Calculated properties

r2SCAN+D3(BJ) run on LiCuClBr (P3m1), (112̄0) surface plane, 11.6 Å film finished: E_vac − E_CBM = 2.82 eV
DFT (LDA) run on alpha-quartz germanium(IV) oxide, (0001) surface plane, 7.7 Å film finished: VBM depth below vacuum = 8.35 eV
LAK run on AlSi₂TaO₈ (I4̄m2), neutral O self-interstitial, 24-atom cell, from the pure elements (remark: doubtful: it includes the strain energy of another functional's geometry) finished: formation energy E_f = 2.73 eV
PBE+D3(BJ) run on SnSSe (Cm), sheet, 2 layers (remark: doubtful) finished: VBM depth below vacuum = 6.11 eV
DFT (r2SCAN) run on ReGe2 (C2/m) finished: atomic volume = 16.1 Å^3/atom
HSE06@PBE run on zinc-blende gallium monophosphide, (110) surface plane, 7.8 Å film finished: calculated minimum vertical band gap = 2.565 eV [expt.: bulk GaP (zincblende, F-43m): smallest direct gap = 2.78 eV (300 K, at zone centre)]
HSE06@PBE run on ordered InSe₀.₅S₀.₅ (Pmn2₁), (100) surface plane, 6.1 Å film finished: VBM depth below vacuum = 5.90 eV
vdW-DF-C09 run on NbS₂ (niobium(IV) sulfide) (P4₂/mnm), (001) surface plane, 6.6 Å film finished: work function Φ = 5.03 eV
DFT (PBE) run on Fe₃Ga, film with its surfaces parallel to the (111) planes, about 8 Å thick, with Mn for the outermost Fe finished: work function Φ = 4.40 eV
DFT (PBEsol) run on In₅P₃Bi₂ (I4̄m2), (100) surface plane, 8.8 Å film finished: E_vac − E_CBM = 4.17 eV
PBEsol+D3 run on In2BAs3 (P3m1), (11-20) surface, 8.0 Å film finished: VBM depth below vacuum = 4.76 eV
BLYP run on MnCoSi (Pnma), (100) surface plane, 8.4 Å film (remark: doubtful: it includes the strain energy of another functional's geometry) finished: E_surf = 1.82 J/m2
AM05 run on GeSi₂ (C2/c), (001) surface plane, 16.2 Å film, hydrogen-capped finished: E_vac − E_CBM = 3.62 eV
PBE+D3(BJ) run on Se₂S (C2) finished: isotropic shear modulus μ (Hill approximation) = 14.85 GPa, Hill-averaged Young's modulus = 36.48 GPa, ν_VRH = 0.228
DFT (r2SCAN) run on ordered Rb₀.₅Na₀.₅F (P4/mmm), (110) surface plane, 13.2 Å film finished: E_vac − E_CBM = 0.51 eV
DFT (r2SCAN) run on PaC₂ (protactinium dicarbide) (I4/mmm) finished: atomic volume = 13.3 Å^3/atom